DFT results

Crystal; Symmetry; Case; Functional; Remark; Result
Hg2InRbTe4; I222, No. 23; neutral antisite Hg on the In sublattice, supercell of 32 atoms; TASK; -; maximum local spin moment 0.113 Bohr magnetons
YGe; C2/c; -; HISS; -; DOS near E_F (about ±0.4 eV) 0.490 states/eV per atom
Sc5Ru4Au; P4/mmm; (110) surface, 9.1 Å film; r2SCAN meta-GGA; -; work function Φ 4.02 eV
CSnY2; P63/mmc, No. 194; -; r2SCAN+SOC; -; ΔE_f -0.72 eV atom⁻¹
CaMgGa2Al; -; (100) film, about 11 Å thick; DFT-LDA; -; DOS near E_F (about ±0.2 eV) 0.416 states/eV per atom
C2Si3Ta2Zr4; C2, No. 5; -; HSE03+SOC; -; V/N 16.9 Å³ per atom
Sb3Se2; R-3m; S substituting for Se, 1 in 14; r2SCAN-L; -; DOS near E_F (about ±0.4 eV) 0.515 states/eV per atom
grattarolaite (Fe3O7P); -; neutral antisite P on the Fe sublattice, supercell of 33 atoms; r2SCAN meta-GGA; not the ground state; "mean radial shift ⟨Δr⟩ of the defect's first neighbours (negative if inward) -0.316 angstrom; displacement d_max of the most displaced host atom 0.793 angstrom"